Simulation summary

Calculations on Au3PSe4 (Pmn21) with vdW-DF3-opt1 (remark: doubtful: it includes the strain energy of another functional's geometry) yield a formation energy of 0.09 eV/atom.

Calculations on K₃Rb₃Te₂F₂ (Fmmm) with PET-MAD-S 1.6 (machine-learned potential) yield a formation energy of -1.94 eV/atom.

Calculations on CuNiZrSi₂ (I4̄m2) with BLYP yield a formation energy of -0.49 eV/atom.

Calculations on AuBaSi₂P₃ (P2₁/m) with r2SCAN+D3(BJ) (remark: doubtful: it includes the strain energy of another functional's geometry) yield a formation energy of -0.55 eV/atom.

With r2SCAN+SOC, we obtain for NbHfN (Cmmm) a formation energy of -1.15 eV/atom.

With LDA, we obtain for V₃Te (Pm3̄m) a formation energy of 0.04 eV/atom.

Calculations on SnInAg₂Sb₂ (R3m) with rev-vdW-DF2 yield a formation energy of 0.09 eV/atom.

Calculations on Cu₄PdY (R3m) with r2SCAN+SOC yield a formation energy of -0.31 eV/atom.

Calculations on In₂Zn₂CdO₆ (R3m) with r2SCAN+D3(BJ)-ATM yield a formation energy of -1.58 eV/atom.

Calculations on AuAg₂Cs₃Cl₆ (C2/m) with BEEF-vdW yield a formation energy of -1.33 eV/atom.

Calculations on MoSrSe₄ (I4₁/a) with r2SCAN yield a formation energy of -0.92 eV/atom.

With HSE06, we obtain for Mo₂ZrHfSi₂ (Cm) a formation energy of -0.56 eV/atom.

Calculations on ScLuN₂ (P3m1) with PET-OMat-S (machine-learned potential) yield a formation energy of -1.94 eV/atom.

With PET-OMat-S (machine-learned potential), we obtain for Hg₃SSe₂ (C2/c) a formation energy of -0.13 eV/atom.

With PET-MAD-S 1.6 (machine-learned potential), we obtain for In₃AgP₂Te₂ (P4̄m2) a formation energy of -0.36 eV/atom.

With PBEsol, we obtain for Ag3AuTeSe (R3) a formation energy of -0.01 eV/atom.